formula & system & method & remark & result \\
\hline
otherwise H-covered Ge(001)-2×1 & reaction SnH2* → Sn* + H2(g) (elimination from an adsorbed fragment; the group's H leaves with one of its own H atoms) bridging neighbouring atoms of two dimers in one row (Ge and Ge), 2.56 nm² cell & HSE06-D3(BJ)//r2SCAN+rVV10 with a ωB97M-V cluster correction & not checked against measurements & forward activation energy 1.85 eV; E_a,rev (from adsorbed products) 1.45 eV \\
Si0.5Ge0.5(100)-2×1 capped with one Cl per dimer atom & etch step (*Ge)(*Si)(*SiCl)GeCl + Cl(g) → (*Si)(*SiCl)GeCl2 + *Ge• (Cl• breaking the Ge-Ge back bond), at a site where one Ge atom starts bonded to Cl at 2.16, Si at 2.41, Si at 2.47, Ge at 2.44 Å, 1.22 nm² cell & HSE06-D3(BJ)//r2SCAN+rVV10 & this method missed its lab check on barriers; a structure isn't fully relaxed; its electronic state is in doubt; one random arrangement of the alloy; other bonds change too; semilocal DFT tends to lower or remove radicals' barriers; the saddle may be that of another motion & forward barrier measured from an intermediate 0.38 eV; reverse activation barrier relative to an intermediate 1.25 eV; overall activation barrier (maximum energy increase from any state to a subsequent one) 0.38 eV \\
amorphous SiOₓ with x = 1.5 (modelled as Si44O66) & reaction Si-O + NH3 → Si-NH2 + H-O of one molecule with one Si-O bond, mean over 3 typical bonds & rev-vdW-DF2 on r2SCAN+rVV10 geometries & barely checked against measurements; the glass is a bond-switching model; probably about 0.2 eV too low, to judge by coupled cluster on molecules; at some sites it includes the molecule's move from another atom, where it may react more easily & E_act with respect to the molecule's most favorable state next to the bond 2.18 eV \\
otherwise uncovered AlN(11-20) & reaction N2H4(g) + H* → N2H3* + H2(g) (exchange with a surface group; the molecule's H atom bonds to the surface group's H atom, and the rest of the molecule stays on the surface) at a surface Al atom, 1.07 nm² supercell & RPBE//r2SCAN+rVV10 & not checked against measurements; the barrier may be largely the molecule's release from another site & ΔE‡ relative to the adsorbed reactants 1.16 eV; ΔE_TS (vs. separated reactants) -0.30 eV; E_a,rev from an intermediate 0.52 eV \\
α-cristobalite SiO2(101) with 4.9 single silanols per nm² & reaction O-H* + BH3 → O-BH2* + H2 (first ligand exchange), 1.63 nm² cell & HSE06-D3(BJ)//r2SCAN+rVV10 with a CCSD(T) cluster correction & r2SCAN+rVV10 missed its lab check on barriers & ΔE‡ relative to the adsorbed reactants 1.07 eV; ΔE_TS (vs. separated reactants) 0.25 eV; activation barrier for the reverse reaction, starting from the adsorbed products 1.65 eV \\
bare cubic TaN(100), distorted & reaction MoO2Cl2 → MoO2Cl* + Cl* (dissociative adsorption), 1.54 nm² surface cell & RPBE//r2SCAN+rVV10 & r2SCAN+rVV10 missed its lab check on barriers; its electronic state is in doubt; other bonds change too; the ideal slab's distortion is peculiar to this cell; the saddle may be that of another motion & activation energy with respect to the adsorbed reactant 1.00 eV; energy of the transition state above the separated reactants -3.04 eV; ΔE‡_rev 0.02 eV \\
c(4×4)β reconstruction of clean GaAs(001) & reaction Te(C2H5)2(g) → TeC2H5* + C2H5* (dissociative adsorption) at the two atoms of one dimer (bare As and bare As), middle dimer of the dimer group, 1.28 nm² slab cell & r2SCAN+rVV10 & this method missed its lab check on barriers & activation energy with respect to the adsorbed reactant 1.85 eV; energy of the transition state above the separated reactants 1.16 eV; ΔE‡_rev 1.35 eV; effective energy barrier (largest climb from any state to any later state on the path) 1.85 eV \\
clean Ir(111) & reaction Mo(CO)6 → Mo(CO)5* + CO* (dissociative adsorption), 1.02 nm² surface cell & r2SCAN+rVV10 & this method missed its lab check on barriers; no saddle was found & ΔE‡ (from the start of the path) 0.00 eV \\
hydroxyl-terminated α-Al2O3(0001), 15.3 bridging OH per nm² & reaction O-H* + Ga2Cl6 → O-Ga2Cl5* + HCl (first ligand exchange), 1.37 nm² surface cell & rev-vdW-DF2//r2SCAN+rVV10 & r2SCAN+rVV10 missed its lab check on barriers; a barrierless path may exist; a higher saddle may lie on the way & activation energy with respect to the adsorbed reactant 1.12 eV; energy of the transition state above the separated reactants -1.05 eV \\
Si(100)(2×1) with two H atoms per dimer (one on each Si) & etch step (*Si)2(*SiH)Si• + CH3F(g) → (*Si)2(*SiH)SiF + CH3(g) (the dangling bond taking F from CH3F), 1.18 nm² surface cell & HSE06-D3(BJ)//r2SCAN+rVV10 & this method missed its lab check on barriers; semilocal DFT tends to lower or remove radicals' barriers & reaction barrier measured from the adsorbed initial state 1.00 eV; ΔE_TS vs. isolated reactants 0.79 eV; E_a,rev (from adsorbed products) 1.74 eV; overall E_a (max. rise from any state to a later one, incl. desorption) 1.00 eV \\
otherwise clean GaSb(110) & reaction H2(g) + CH3* → H* + CH4(g) (exchange with a surface group; the molecule's H atom bonds to the surface group's C atom, and the rest of the molecule stays on the surface) at a surface Ga atom, a neighbouring Sb bears H, 1.58 nm² cell & ωB97M-V//r2SCAN+rVV10 & not checked against measurements & activation energy with respect to the adsorbed reactant 1.83 eV; energy of the transition state above the separated reactants 1.71 eV; E_a,rev (from adsorbed products) 1.98 eV; effective energy barrier including the desorption step (largest climb from any state to any later state) 1.83 eV \\
clean Pd(111) & reaction H2O → OH* + H* (dissociative adsorption), 1.05 nm² surface cell & r2SCAN+rVV10 & this method missed its lab check on barriers; r2SCAN+rVV10's magnetism here may be an artefact & activation energy with respect to the adsorbed reactant 1.19 eV; energy of the transition state above the separated reactants 0.67 eV; ΔE‡_rev 0.81 eV \\
β-Si3N4(0001) with F and NH coverages of 6.0 and 6.0 nm⁻² & etch step (*N)2(*NH)SiF + CF4(g) → (*N)2SiF2 + *NH(CF3) (CF4 breaking the Si-N back bond (to *NH)), 1.50 nm² surface cell & HSE06-D3(BJ)//r2SCAN+rVV10 with a ωB97M-V cluster correction & r2SCAN+rVV10 missed its lab check on barriers; a structure isn't fully relaxed & reaction barrier measured from the adsorbed initial state 5.01 eV; ΔE_TS vs. isolated reactants 4.83 eV; E_a,rev (from an intermediate) 2.02 eV; overall reaction barrier, taken as the greatest climb from any state to one after it 5.01 eV \\
InGaZnO4 in the amorphous state & reaction Ga-O + H2O → Ga-OH + H-O of one molecule with one Ga-O bond, reaction at Ga in 4-fold O coordination, cleaving a representative 1.84 Å bond to O that is linked to 2 Ga and 1 Zn at 115° and 122° to the cleaved bond & rev-vdW-DF2 on r2SCAN+rVV10 geometries & barely checked against measurements; a learned potential made the glass; other bonds change too; probably about 0.2 eV too low, to judge by coupled cluster on molecules; the search is unsure in glasses with a metal; includes the molecule's move from another atom, where it may react more easily; the attacked bond doesn't fully break; a higher saddle may lie on the way & E_act with respect to the molecule's most favorable state next to the bond 1.14 eV \\
H-covered GaN(0001)-2×2 with N adatoms & reaction SiH2Cl2(g) + H* → SiH2Cl* + HCl(g) (exchange with a surface group; the molecule's Cl atom bonds to the surface group's H atom, and the rest of the molecule stays on the surface) at a surface N adatom, 1.05 nm² cell & RPBE//r2SCAN+rVV10 & not checked against measurements; a higher saddle may lie on the way; the saddle covers only a later part of the step; the saddle may be that of another motion & ΔE‡ (from the start of the path) 2.14 eV; energy of the transition state above the separated reactants 0.59 eV; effective energy barrier including the desorption step (largest climb from any state to any later state) 2.14 eV \\
HfF4(100) & ligand transfer F* + AlCl3 → Cl* + AlFCl2, which hands Cl to a top Hf atom (originally bonded to 6 F), 1.52 nm² cell & r2SCAN+rVV10 & this method missed its lab check on barriers & reaction barrier with respect to the adsorbed reactant 0.33 eV; ΔE_TS (relative to the separated reactants) -1.47 eV; reverse activation barrier relative to the adsorbed products 0.56 eV \\